DFT results

bare (100)-oriented silicon surface with asymmetric dimers in a primitive (2×2) pattern, Si atom (bonded to 4 O) of intact adsorbed Si(OEt)4, surface concentration Γ = 0.85 nm⁻² / PBEsol ΔSCF on r²SCAN+rVV10 geometries (remark: its lab check passed, but had no case like this; at best metastable, as a reacted form is lower) / Si 2p3/2 binding energy (referenced to the vacuum level of the adsorbate-free surface, calibrated to one measured line): 108.13 eV / Si 2p3/2 binding energy shift relative to the substrate peak: 3.79 eV
dehydrated amorphous SiO<sub>2</sub> with strained, exposed Si sites and 1.4 free OH/nm², surface Si atom (bonded to 3 O, and to C of the adsorbate; 1.4 Å below the adsorbate-free surface's top heavy atom) beside reacted GaEt3 (split into C4H10Ga (on O) and C2H5 (on Si)), surface concentration Γ = 0.69 nm⁻² / PBEsol ΔSCF on r²SCAN+rVV10 geometries (remark: its lab check passed, but had no case like this; one small patch, and a learned potential made the glass; the surface is metastable, as it has a lower form; other products may be lower) / Si 2p3/2 binding energy (referenced to the vacuum level of the adsorbate-free surface, calibrated to one measured line): 108.00 eV / Si 2p3/2 binding energy shift relative to the substrate peak: -0.57 eV
clean NiSi(010) surface (indexed in Pnma with b as the shortest axis), surface Si atom (bonded to 4 Ni and Si, and to O of the adsorbate; 0.2 Å above the adsorbate-free surface's top heavy atom; one of 2 alike) beside reacted H2O2 (split into 2 × OH (on Si)), surface concentration Γ = 0.89 nm⁻² / r²SCAN ΔSCF on r²SCAN+rVV10 geometries (remark: its lab check passed, but had no case like this; the thin slab distorts; the surface is metastable, as it has a lower form; other products may be lower) / silicon 2p3/2 electron binding energy below the Fermi level after calibration against a single experimental peak: 99.78 eV / Si 2p3/2 binding energy shift relative to the substrate peak: 0.21 eV / Si 2p3/2 core-level shift excluding final-state screening, relative to the same line of the substrate: -0.08 eV / ΔBE_final(Si 2p3/2) vs. substrate peak: 0.29 eV